Calculated properties

Calculations on the gas-phase insertion Si(CH3)3(N(CH3)2) + SiH2 → CH3N(CH3)Si(CH3)2SiH2CH3 with ωB97M-V//ωB97X-D3(BJ) (remark: this method missed its lab check on activation energies) yield a 298 K activation enthalpy for the singlet channel measured from the separated-reactant asymptote of 25.4 kJ/mol.

Calculations on the gas-phase reaction SiCl3OCH3 → SiHCl3 + HCHO with ωB97M(2)//PBE0-D3(BJ) (remark: the same calculation in ωB97M-V missed its lab check on main-group barriers) yield an enthalpy of activation at 298 K for a single step of 343.5 kJ/mol.

With rev-vdW-DF2//PBE0-D3(BJ), we obtain for the gas-phase reaction BHF2 → BF + HF (remark: the same calculation in ωB97M-V missed its lab check on main-group barriers) an enthalpy of activation at 298 K for a single step of 389.1 kJ/mol.

With PBE0-D3(BJ)//ωB97X-D3(BJ), we obtain for the protonolysis reaction AlCl3(g) + HCOOH(g) → Al(HCOO)Cl2(g) + HCl(g) (remark: the same calculation in ωB97M-V missed its lab check on activation energies) a 298 K activation enthalpy for the singlet channel measured from the separated-reactant asymptote of -26.9 kJ/mol.

Calculations on the gas-phase reaction Si(iPr)Cl3 → SiHCl3 + propene with r²SCAN-D4//PBE0-D3(BJ) (remark: not checked against measurements) yield a ΔH‡ (298 K), one step of 324.5 kJ/mol.

With PBE0-D3(BJ), we obtain for the gas-phase reaction Al(NMe2)3 + H2S → Al(NMe2)2(SH) + HNMe2 (remark: not checked against measurements; the reactants first form a complex; the barrier from the reactants' complex may be much higher) an enthalpy of activation, ΔH‡, at T = 298 K for a single step, with separated reactants as the zero of enthalpy of -24.2 kJ/mol and an entropy of activation at 298 K and 1 bar (elementary step, from separated reactants) of -142 J/(mol K).

Calculations on the gas-phase reaction BiH2(iBu) → BiH3 + Me2C=CH2 with CCSD(T)//PBE0-D3(BJ) (remark: not checked against measurements; a lower saddle may have been missed) yield a ΔH‡ (298 K), one step of 206.8 kJ/mol.

Calculations on the gas-phase reaction Ti(NMe2)4 + H2O → Ti(NMe2)3(OH) + HNMe2 with ωB97M(2)//PBE0-D3(BJ) (remark: not checked against measurements; the barrier from the reactants' complex may be much higher) yield an enthalpy of activation, ΔH‡, at T = 298 K for a single step, with separated reactants as the zero of enthalpy of 1.4 kJ/mol.

Calculations on the gas-phase reaction Si(CH3)3(OCH3) + SiH(OSiH3)3 → Si(CH3)3(Si(OSiH3)3) + CH3OH (second reactant: a molecular model of a hydride; surface modeled: silica) with ωB97M-V//ωB97X-D3(BJ) (remark: not checked against measurements) yield a 298 K activation enthalpy for the singlet channel measured from the separated-reactant asymptote of 268.0 kJ/mol.

Calculations on the gas-phase protolysis RhCp(CO)2 + HCOOH → Rh(HCOO)(CO)2 + CpH with ωB97M-V//ωB97X-D3(BJ) (remark: this method missed its lab check on activation energies; part of the path wasn't followed, so the barrier may be higher) yield a 298 K activation enthalpy for the singlet channel measured from the separated-reactant asymptote of 94.8 kJ/mol.

With ωB97M-V//PBE0-D3(BJ), we obtain for the gas-phase reaction SbH2(NiPr2) → SbH2(NHiPr) + propene (remark: not checked against measurements) a ΔH‡ (298 K), one step of 262.2 kJ/mol, a one-step free-energy barrier, ΔG‡, at T = 298 K and p = 1 bar of 264 kJ/mol, a one-step free-energy barrier, ΔG‡, at T = 500 K and p = 1 bar of 264 kJ/mol and a one-step free-energy barrier, ΔG‡, at T = 700 K and p = 1 bar of 265 kJ/mol.

Calculations on the gas-phase reaction Nb((CH3)3CN)(N(CH3)2)3 → NbH((CH3)3CN)(N(CH3)2)2 + CH3NCH2 with optB88-vdW//PBE0-D3(BJ) (remark: the same calculation in ωB97M-V missed its lab check on main-group barriers; the saddle lies below the separated products) yield an enthalpy of activation at 298 K for a single step of 163.5 kJ/mol.

With ωB97M-V//PBE0-D3(BJ), we obtain for the gas-phase reaction CH2CCHC(CH2)OH → CH2CCHCCH + H2O (remark: this method missed its lab check on main-group barriers) an enthalpy of activation at 298 K for a single step of 294.0 kJ/mol.

With PW6B95-D3(BJ)//ωB97X-D3(BJ), we obtain for the gas-phase reaction Ti(N(CH3)2)4 + cyclo[CH2SiH2CH2SiH2] → Ti(CH2SiH2CH2SiH2N(CH3)2)(N(CH3)2)3 (second reactant: a molecular model of a carbosilane ring of two Si; surface modeled: a low-k organosilicate) (remark: not checked against measurements; another of the model's groups binds in the highest saddle, which may lie too low) a 298 K activation enthalpy for the singlet channel measured from the separated-reactant asymptote of 45.5 kJ/mol.

With ωB97M(2)//PBE0-D3(BJ), we obtain for the gas-phase reaction Hf(NEt2)(OMe)3 → Hf(NHEt)(OMe)3 + C2H4 (remark: not checked against measurements) a ΔH‡ (298 K), one step of 275.4 kJ/mol.

Calculations on the gas-phase reaction C6H5NH2 + SiH(NH2)3 → H2 + Si(NH2)3(NHC6H5) (second reactant: a molecular model of a hydride on nitride; surface modeled: silicon nitride) with PW6B95-D3(BJ)//ωB97X-D3(BJ) (remark: not checked against measurements) yield a 298 K activation enthalpy for the singlet channel measured from the separated-reactant asymptote of 137.9 kJ/mol.

With PW6B95-D3(BJ)//ωB97X-D3(BJ), we obtain for the gas-phase ligand exchange SiH3N(CH3)2 + Al(C2H5)3 → SiH3CH2CH3 + Al(N(CH3)2)(C2H5)2 (remark: not checked against measurements) a 298 K activation enthalpy for the singlet channel measured from the separated-reactant asymptote of -6.0 kJ/mol.

Calculations on the gas-phase reaction BCl3 + NH3 → BCl2(NH2) + HCl with ωB97M(2)//PBE0-D3(BJ) (remark: not checked against measurements; the barrier from the reactants' complex may be much higher) yield an enthalpy of activation, ΔH‡, at T = 298 K for a single step, with separated reactants as the zero of enthalpy of 21.7 kJ/mol.

With PBE0-D3(BJ), we obtain for the gas-phase reaction Si(CH3)3(OC(CH3)(CHC(CH3)(O))) → Hacac + Si(CH2)(CH3)2 (Hacac: acetylacetone (enol)) (remark: the same calculation in ωB97M-V missed its lab check on main-group barriers) an enthalpy of activation at 298 K for a single step of 289.5 kJ/mol and a S(TS) − S(reactants) at 298 K and 1 bar, single step of 0 J/(mol K).

With r²SCAN-D4//ωB97X-D3(BJ), we obtain for the protonolysis reaction Al(C2H5)3(g) + HCl(g) → Al(C2H5)2Cl(g) + C2H6(g) (remark: the same calculation in ωB97M-V missed its lab check on activation energies) a 298 K activation enthalpy for the singlet channel measured from the separated-reactant asymptote of -26.8 kJ/mol.

Calculations on the gas-phase reaction Nb(NMe2)5 → NbH(NMe2)4 + MeN=CH2 with r²SCAN-D4//PBE0-D3(BJ) (remark: not checked against measurements; the saddle lies below the separated products) yield a ΔH‡ (298 K), one step of 152.9 kJ/mol.

With ωB97M-V//ωB97X-D3(BJ) (ωB97X-V for some structures), we obtain for the gas-phase protolysis WCl6 + CH3CH(CH3)OH → W(CH3CH(CH3)O)Cl5 + HCl (remark: this method missed its lab check on activation energies) a 298 K activation enthalpy for the singlet channel measured from the separated-reactant asymptote of 54.4 kJ/mol.

With optB88-vdW//PBE0-D3(BJ), we obtain for the gas-phase reaction Si(CH3)3(OC(CH3)(CHC(CH3)(O))) → Si(CH2)(CH3)(OC(CH3)(CHC(CH3)(O))) + CH4 (remark: the same calculation in ωB97M-V missed its lab check on main-group barriers) an enthalpy of activation at 298 K for a single step of 282.5 kJ/mol.

Calculations on the gas-phase reaction Nb(CH3O)5 → Nb(CH3O)3(HCHO) + CH3OH with rev-vdW-DF2//PBE0-D3(BJ) (remark: the same calculation in ωB97M-V missed its lab check on main-group barriers) yield an enthalpy of activation at 298 K for a single step of 158.9 kJ/mol.

With r²SCAN-D4//PBE0-D3(BJ), we obtain for the gas-phase reaction Ru(acac)2(CO)2 + NH3 → Ru(NH2)(acac)(CO)2 + Hacac (acac: acetylacetonato) (remark: not checked against measurements; the saddle lies below the separated products; a lower saddle may have been missed; the barrier from the reactants' complex may be much higher) an enthalpy of activation, ΔH‡, at T = 298 K for a single step, with separated reactants as the zero of enthalpy of 95.8 kJ/mol.

Calculations on the gas-phase reaction Zr(NMe2)(OMe)3 → ZrH(OMe)3 + MeN=CH2 with ωB97M-V//PBE0-D3(BJ) (remark: not checked against measurements; the saddle lies below the separated products) yield a ΔH‡ (298 K), one step of 167.9 kJ/mol, a one-step free-energy barrier, ΔG‡, at T = 298 K and p = 1 bar of 173 kJ/mol, a one-step free-energy barrier, ΔG‡, at T = 500 K and p = 1 bar of 175 kJ/mol and a one-step free-energy barrier, ΔG‡, at T = 700 K and p = 1 bar of 177 kJ/mol.

Calculations on the gas-phase reaction TaCl4(OiPr) → TaHCl4 + Me2CO with CCSD(T)//PBE0-D3(BJ) (remark: not checked against measurements; the saddle lies below the separated products; a structure keeps a stray imaginary mode) yield a ΔH‡ (298 K), one step of 170.5 kJ/mol.

Calculations on the gas-phase formation of MoHI3 and SiH3SiH2I from MoI4 and Si2H6 via ligand exchange with PBE0-D3(BJ)//ωB97X-D3(BJ) (ωB97X-V for some structures) (remark: not checked against measurements) yield an activation enthalpy at 298 K relative to the separated reactants on the triplet surface of 55.7 kJ/mol.

With r²SCAN-D4//ωB97X-D3(BJ), we obtain for the gas-phase reaction Hf(CH3O)(MeCp)2(CH3) + SiH3OH → Hf(OSiH3)(CH3O)(MeCp)(CH3) + MeCpH (second reactant: a molecular model of a lone silanol, in its smallest model; surface modeled: silica; MeCpH: 1-methylcyclopentadiene) (remark: not checked against measurements) a 298 K activation enthalpy for the singlet channel measured from the separated-reactant asymptote of 32.1 kJ/mol.

Calculations on the gas-phase protolysis CoCp(CO)2 + HCOOH → Co(HCOO)(CO)2 + CpH with r²SCAN-D4//ωB97X-D3(BJ) (remark: the same calculation in ωB97M-V missed its lab check on activation energies; the saddle lies below the separated products) yield an activation enthalpy at 298 K relative to the separated reactants on the triplet surface of 82.5 kJ/mol.

With ωB97M-V//PBE0-D3(BJ), we obtain for the gas-phase reaction Al(CH3CH(CH2)CH3)2Cl → AlH(CH3CH(CH2)CH3)Cl + CH3C(CH2)CH3 (remark: this method missed its lab check on main-group barriers) an enthalpy of activation at 298 K for a single step of 112.3 kJ/mol.

Calculations on the gas-phase reaction Ge(hmds)2 + HF → GeF(hmds) + SiMe3(NHSiMe3) (hmds: bis(trimethylsilyl)amido) with ωB97M(2)//PBE0-D3(BJ) (remark: not checked against measurements; the reactants first form a complex; the barrier from the reactants' complex may be much higher) yield an enthalpy of activation, ΔH‡, at T = 298 K for a single step, with separated reactants as the zero of enthalpy of -6.4 kJ/mol.